Simulation summary

r2SCAN+rVV10 run on α-cristobalite SiO2(101) with 4.9 single silanols per nm², surface O atom (bonded to H and Si, and to Sn of the adsorbate; donating an H bond to O; 0.3 Å below the adsorbate-free surface's top heavy atom) beside intact adsorbed Sn(OMe)4, coverage 0.61 per nm² finished: O–H bond length = 0.98 Å, O–Si bond length = 1.65 Å, r(O_surf–Sn_ads) = 2.41 Å, d(H···O) of the donated H-bond = 1.89 Å
r2SCAN+rVV10 run on bare RuAl(110), O atom (bonded to 2 H, and to Ru of the surface) of intact adsorbed H2O, coverage 1.00 per nm² finished: O–H bond length = 0.96 Å, r(O_ads–Ru_surf) = 2.30 Å, height along the surface normal, measured from the adsorbate-free slab's topmost heavy atom = 2.4 Å
r2SCAN+rVV10 run on amorphous Al2O3 with 7.2 OH per nm², surface O atom (bonded to H and 2 Al; donating an H bond to O; 2.5 Å below the adsorbate-free surface's top heavy atom) beside intact adsorbed Si2Cl6, coverage 0.90 per nm² (remark: one small patch, and a learned potential made the glass; the surface is metastable, as it has a lower form; a bond of the surface opens) finished: O–H bond length = 1.01 Å, smallest bond length d(O–Al) = 1.78 Å, largest bonded O–Al distance = 1.80 Å, d(H···O) of the donated H-bond = 1.63 Å
r2SCAN+rVV10 run on amorphous InGaZnO4 with 6.9 OH per nm², surface O atom (bonded to H, In and Zn; donating an H bond to O; 0.5 Å below the surface's top heavy atom) (remark: one small patch, and a learned potential made the glass; the surface is metastable, as it has a lower form) finished: O–H bond length = 0.97 Å, O–In bond length = 2.10 Å, O–Zn bond length = 2.16 Å, d(H···O) of the donated H-bond = 2.18 Å
r2SCAN+rVV10 run on hydroxylated wurtzite ZnO(0001), with 5.6 bridging OH per nm², surface O atom (bonded to H and Zn, and to Ga of the adsorbate; 0.7 Å above the adsorbate-free surface's top heavy atom; one of 2 alike) beside reacted GaMe3 (split into C2H6Ga (on O) and CH3 (on Zn)), coverage 0.92 per nm² (remark: the slab has an unscreened polarization field; other products may be lower) finished: O–H bond length = 0.97 Å, O–Zn bond length = 1.99 Å, r(O_surf–Ga_ads) = 1.91 Å
r2SCAN+rVV10 run on amorphous HfO2 bearing 6.7 OH groups per square nanometer, surface O atom (bonded to H and Hf, and to Al of the adsorbate; donating an H bond to O; 1.1 Å below the adsorbate-free surface's top heavy atom) beside intact adsorbed AlMe2Cl, coverage 0.84 per nm² (remark: one small patch, and a learned potential made the glass) finished: O–H bond length = 1.00 Å, O–Hf bond length = 2.09 Å, r(O_surf–Al_ads) = 1.83 Å, d(H···O) of the donated H-bond = 1.72 Å
r2SCAN+rVV10 run on adsorbate-free Mo (110) facet, O atom (bonded to H and C, and to 2 Mo of the surface) of intact adsorbed EtOH, coverage 0.89 per nm² finished: O–H bond length = 0.97 Å, O–C bond length = 1.47 Å, d_min(O_ads–Mo_surf) = 2.36 Å, length of the longest bond from oxygen to surface molybdenum = 2.39 Å, height along the surface normal, measured from the adsorbate-free slab's topmost heavy atom = 2.0 Å
r2SCAN+rVV10 run on bare Co(0001), O atom (bonded to H and C, and to Co of the surface) of intact adsorbed iPrOH, coverage 1.19 per nm² finished: O–H bond length = 0.97 Å, O–C bond length = 1.46 Å, r(O_ads–Co_surf) = 2.14 Å, height along the surface normal, measured from the adsorbate-free slab's topmost heavy atom = 2.3 Å
r2SCAN+rVV10 run on Ir(111), with a quarter layer of O in fcc hollows (2×2), O atom (in OH; bonded to H, and to Ir of the surface) of reacted EtCOOH (split into C3H5O (on Ir and O) and OH (on Ir)), coverage 0.98 per nm² (remark: other products may be lower) finished: O–H bond length = 0.97 Å, r(O_ads–Ir_surf) = 1.97 Å, height along the surface normal, measured from the adsorbate-free slab's topmost heavy atom = 0.8 Å
r2SCAN+rVV10 run on hydroxylated MgO(111), with 13.1 bridging OH per nm², surface O atom (bonded to H, and to O of the adsorbate; donating an H bond to O; 1.4 Å above the adsorbate-free surface's top heavy atom) beside reacted atomic O (turned into HO2 (with OH from the slab, on Mg)), coverage 1.09 per nm² (remark: other products may be lower) finished: O–H bond length = 0.98 Å, d(O_surf–O_ads) = 1.45 Å, d(H···O) of the donated H-bond = 2.09 Å
r2SCAN+rVV10 run on pristine AlN (10-10) facet, O atom (bonded to H and O; donating an H bond to N) of intact adsorbed H2O2, coverage 1.08 per nm² (remark: at best metastable, as a reacted form is lower) finished: O–H bond length = 1.08 Å, bonded O–O distance = 1.47 Å, d(H···N) of the donated H-bond = 1.51 Å, height along the surface normal, measured from the adsorbate-free slab's topmost heavy atom = 2.2 Å
r2SCAN+rVV10 run on bare monoclinic ZrO2(-111), surface O atom (bonded to H and 2 Zr; 0.1 Å above the adsorbate-free surface's top heavy atom) beside reacted HCOOH (split into CHO2 (on Zr) and H (on O)), coverage 0.75 per nm² (remark: other products may be lower) finished: O–H bond length = 0.97 Å, smallest bond length d(O–Zr) = 2.18 Å, largest bonded O–Zr distance = 2.22 Å
r2SCAN+rVV10 run on Si(100)-(2×1), with one OH and one H on each dimer, and every OH on the same side of the row, surface O atom (bonded to H and Si, and to Mo of the adsorbate; donating an H bond to O; level with the adsorbate-free surface's top heavy atom) beside intact adsorbed MoO2Cl2, coverage 0.85 per nm² (remark: at best metastable, as a reacted form is lower) finished: O–H bond length = 0.98 Å, O–Si bond length = 1.73 Å, r(O_surf–Mo_ads) = 2.26 Å, d(H···O) of the donated H-bond = 2.17 Å
r2SCAN+rVV10 run on adsorbate-free Rh (111) facet, O atom (bonded to H and C, and to Rh of the surface; donating an H bond to O) of intact adsorbed hexafluoroacetylacetone (enol), coverage 1.01 per nm² finished: O–H bond length = 1.00 Å, O–C bond length = 1.40 Å, r(O_ads–Rh_surf) = 2.36 Å, d(H···O) of the donated H-bond = 1.65 Å, height along the surface normal, measured from the adsorbate-free slab's topmost heavy atom = 2.3 Å
r2SCAN+rVV10 run on bare, unpassivated (101) surface of the anatase polymorph of TiO2, surface O atom (bonded to H and 2 Ti; donating an H bond to Br; level with the adsorbate-free surface's top heavy atom) beside reacted HBr (split into Br (on Ti) and H (on O)), coverage 0.86 per nm² (remark: other products may be lower) finished: O–H bond length = 0.98 Å, smallest bond length d(O–Ti) = 1.96 Å, largest bonded O–Ti distance = 2.05 Å, d(H···Br) of the donated H-bond = 2.47 Å
r2SCAN+rVV10 run on adsorbate-free Cu (111) facet, O atom (bonded to H and C) of intact adsorbed ethylene glycol, coverage 1.14 per nm² finished: O–H bond length = 0.97 Å, O–C bond length = 1.42 Å, height along the surface normal, measured from the adsorbate-free slab's topmost heavy atom = 3.2 Å